Computed values

Within r2SCAN, PdSnTeSe3 in P21 (+1% uniaxial strain along [010]) is found to have a strain energy Es of 0.553 meV per atom and a σ (uniaxial, tension positive) of 0.625 GPa.

Rb2VSeCl5 in I4mm was studied in HSE06, where its calculated band gap Eg equals 2.01 eV.